DFT results

amorphous HfO2 at an OH density of 6.7 per nm² with adsorbed Mo(cht)(CO)2*, formed by loss of CO from Mo(cht)(CO)3, reaction Mo(cht)(CO)2* + H2 → Mo(cht)(CO)(H2)* + CO (with further changes of bonds), 1.19 nm² cell
functional: HSE06-D3(BJ)//r²SCAN+rVV10
remark: not checked against measurements; one patch of a glass that a learned potential made; other bonds change too; the precursor's own reaction is doubtful; the reference surface relaxed to a lower form; the surface rearranged as it relaxed
reaction energy (from the separated reactants to the separated products): 1.30 eV
desorption energy of the gaseous product: 0.02 eV